DFT results

HSE06 run on ScPd4Au5 (space group P-1) finished: density of states within about 0.2 eV of the Fermi energy = 0.238 states/eV per atom
PBEsol run on AgCuAl2Se4(100) (space group I-42m), d_slab = 5.6 Å finished: ionization energy = 5.57 eV
HSE06 run on ZrTiTa2Si8 (space group Amm2), neutral Si-on-Ta antisite defect (Si_Ta), relative to the pure elements, supercell of 36 atoms (remark: doubtful: it includes the strain energy of another functional's geometry) finished: defect formation enthalpy ΔH_f = 3.14 eV
r2SCAN run on La2Pt3AgGe4 (space group C222), Ga atom occupying a Ge lattice site (Ga_Ge) (site 3 of 3), 1 out of 12 finished: cell parameter a = 6.257 Å, cell length b = 6.274 Å, c = 10.09 Å, mean dopant-site bond length (CN = 5) = 2.580 Å, relative change in mean atomic volume = 0.066 %